Calculated properties

Q: What does PBEsol+D3(BJ) give for InGaAl2P2SbAs in Cm (remark: doubtful: it includes the strain energy of another functional's geometry)?
A: The mixing energy relative to InGaAl2P2Sb2 and InGaAl2P2As2 in the Cm structure is 15.99 meV per atom.